Simulation summary

r2SCAN predicts that rhombohedral MgHg3S2Se2 (R3m, #160) (same cell size and shape as MgPb3S2Se2) has a calculated band gap of 0.3 eV.